Formula, Space group, Functional, Electronic permittivity by r2SCAN, experimental value
K2S2O6, P321, DFT (r2SCAN), 2.19, -
tetragonal MgAgSb (magnesium silver antimonide), "I-4c2, no. 120", DFT (r2SCAN), 20.48, -
2H-GaS, -, DFT (r2SCAN), 5.93, "electronic permittivity = 6.7 (hexagonal, in the basal plane)"
rhombohedral Bi2GeTe4, "R-3m, no. 166", DFT (r2SCAN), 29.22, -
orthorhombic Cs2AgVS4 (cesium silver vanadium sulfide), "Fddd, no. 70", DFT (r2SCAN), 3.97, -
α-Ga2O3, R-3c, DFT (r2SCAN), 4.01, "electronic permittivity = 3.69 (α, corundum)"
Cu2InGaS4, I-4, DFT (r2SCAN), 7.66, -
monoclinic RbAgS3 (rubidium silver sulfide), "C2/c, no. 15", DFT (r2SCAN), 4.97, -
orthorhombic ordered Mg0.25Cd0.75Te, "Amm2, no. 38", DFT (r2SCAN), 6.71, -
orthorhombic ordered Sn0.5Ge0.5O2, "Cmmm, no. 65", DFT (r2SCAN), 4.14, -
tetragonal Ga2SiTe, "I-42d, no. 122", DFT (r2SCAN), 12.31, -
orthorhombic SSb2Se2, "Pnma, no. 62", DFT (r2SCAN), 12.60, -